{"compound": "O vacancy with added 2 H near the interface of SiO2 on the polar faces of 4H-SiC (model 3)", "system": "0.8 Å into a-SiO₂ from interface 1, SiO₂/4H-SiC(0001) (Si face)", "method": "HSE06", "remark": "one site in one model", "net spin moment (charge state +1) [μB]": 1, "largest Hirshfeld spin of one atom, on Si (charge state +1) [μB]": 0.53}